Computed values

Q: What does PBE0 give for the (Cl(O)–Ga(Al)) defect complex in alpha-Al2O3 [R-3c] (remark: some electrons of Ga_Al(-2) may be the host's own)?
A: The pair binding energy (positive = bound) for (Cl(O)–Ga(Al))⁻ from Cl(O)⁺ + Ga(Al)²⁻ is 1.92 eV.

Task: estimate the r²SCAN result for the (Lu(Hf)–N(O)) defect complex in baddeleyite-type HfO2 (remark: the host may rearrange around Lu_Hf–N_O(+2); the host may rearrange around N_O(+3)).
Answer: pair binding energy (positive = bound) for (Lu(Hf)–N(O))²⁺ from Lu(Hf)⁻ + N(O)³⁺ 1.00 eV